Computed values

Calculations on an O vacancy holding one H (charge -1; with two electrons trapped on metals) in non-crystalline In–Ga–Zn oxide with [In]:[Ga]:[Zn] = 4:2:3 with DFT (r2SCAN) (remark: not checked against measurements; a learned potential made the glass; with the core hole its sign may differ; most sites may ionize in a larger cell; some sites include a lasting rearrangement of the glass; most sites are probably less stable than at charge +1) yield a spread (1σ) of the initial-state O 1s BE shift among 23 sites, each the average over O atoms within 4 Å of the defect, relative to the same atoms in the defect-free structure of 0.08 eV.